TiOsIrIn [F4̄3m] / PBEsol / density of states within about 0.2 eV of the Fermi energy: 0.300 states/eV per atom / mean carrier speed at the Fermi energy: 1.786 10⁵ m/s / shear modulus (VRH average): 107.4 GPa / E_Hill: 280.5 GPa / elastic stiffness coefficient c11: 352.4 GPa / elastic stiffness coefficient c12: 185.7 GPa
Mo2WTiSi4 [Pmm2] / HSE06 / density of states within about 0.2 eV of the Fermi energy: 0.340 states/eV per atom
Mg₂PtAg [P4/mmm] / LAK (remark: doubtful) / density of states within about 0.2 eV of the Fermi energy: 0.311 states/eV per atom
InAlNSb [R3m] / PBEsol / density of states within about 0.2 eV of the Fermi energy: 0.398 states/eV per atom